Calculated properties

Crystal & Symmetry & Case & Method & Result \\
\hline
A15 Nb$_{3}$Pt & - & Sr$_{\mathrm{Nb}}$, site fraction 1/24 & r2SCAN & lattice constant a 5.205 Å; mean distance from the doped site to its 14 nearest neighbours 3.107 Å; change in volume per atom 1.972 % \\
alpha-Co$_{2}$Si & - & Cu$_{\mathrm{Si}}$, site fraction 1/8 & r2SCAN & substitution energy 2.33 eV \\
SrGe$_{2}$P$_{2}$ & R$\bar{3}$m & - & r2SCAN & density of states within about 0.4 eV of the Fermi level 0.083 states/eV per atom \\
Ca$_{2}$Rh$_{6}$B & Fm$\bar{3}$m & (111) surface, film thickness 14.0 Å & r2SCAN & surface energy 1.61 J/m² \\
AuAsTe & C2/m & (100) surface, 11.5 Å film & r2SCAN & surface energy 0.37 J/m² \\
Sn$_{3}$CuO$_{4}$ & - & sheet & vdW-DF2 & density of states within about 0.4 eV of the Fermi level 0.136 states/eV per atom \\
Sr$_{3}$BiS$_{4}$ & I4/mmm & - & HSE06 & computed band gap 0.00 eV \\
W4MoC5 & P-6m2 & - & PBEsol & energy of formation -0.24 eV per atom \\
Ni$_{3}$Al$_{8}$ & C2/m & - & r2SCAN & density of states within about 0.4 eV of the Fermi level 0.466 states/eV per atom \\
YTi$_{2}$Ir$_{2}$ & I4/mmm & - & r2SCAN & density of states within about 0.2 eV of the Fermi level 0.940 states/eV per atom \\
MoVS$_{3}$Te & P3m1 & Cr$_{\mathrm{Mo}}$ (3-fold site), site fraction 1/6 & PBEsol+DMFT & largest lasting moment of a d shell in the paramagnet 0.720 μB; largest instantaneous moment of a d shell 2.059 μB \\
MgScMoO$_{4}$ & Imma & Ta$_{\mathrm{Mo}}$, x_Ta = 25% & PBEsol+DMFT & largest lasting moment of a d shell in the paramagnet 1.518 μB; largest instantaneous moment of a d shell 2.019 μB \\